DFT results

Calculations on Cs3Sc2Br9 (R-3m) with r²SCAN+rVV10 yield a formation energy of -2.1 eV per atom.

Calculations on K2PdPt2Se4 (Fmmm) with hybrid DFT (HSE06) yield a calculated electronic band gap of 1.3 eV.